We ran r2SCAN on Pb2(BO3)Br (P321) and found that its rigidity modulus is 15.0 GPa, its modulus of elasticity is 39.2 GPa, its Poisson ratio is 0.30, its density is 6.27 g/cm3, its hydrostatic bulk modulus is 29.7 GPa and its universal elastic anisotropy index is 0.53.
We ran r2SCAN+U on BaPrMn₂O₅ (P4/mmm, No. 123) and found that its CIE L* is 40, its a* is -2, its CIELAB b* is -9 and its C* is 9.